First-principles data

1. Ru$_7$B$_3$ (P6$_3$mc, hexagonal), N substituting for B (N$_\text{B}$), substituted fraction x = 1/12: DFT-r2SCAN a-axis lattice constant 7.459 Å, cell parameter along the c axis 4.710 Å, mean distance between the dopant and its 6 nearest neighbours 2.114 Å, per-atom volume change ΔV/V$_0$ 0.112 %
2. IrCuAl$_2$ (Cmme, orthorhombic), Pb substituting for Ir (Pb$_\text{Ir}$), 12.5% Pb substitution: DFT-r2SCAN a-axis lattice constant 5.241 Å, cell parameter along the b axis 7.914 Å, cell parameter along the c axis 5.349 Å, mean distance between the dopant and its 14 nearest neighbours 2.929 Å, per-atom volume change ΔV/V$_0$ 4.353 %
3. tau-MnAl (P4/mmm, tetragonal), As substituting for Al (As$_\text{Al}$), substituted fraction x = 1/16: DFT-r2SCAN a-axis lattice constant 2.703 Å, cell parameter along the c axis 3.676 Å, mean distance between the dopant and its 12 nearest neighbours 2.676 Å, per-atom volume change ΔV/V$_0$ 0.178 %
4. SrRhGe$_3$ (I4mm, tetragonal): DFT-r2SCAN a-axis lattice constant 4.459 Å, cell parameter along the c axis 10.12 Å, density 6.737 g cm⁻³, average distance from each atom to its closest neighbor 2.613 Å, shortest interatomic distance 2.425 Å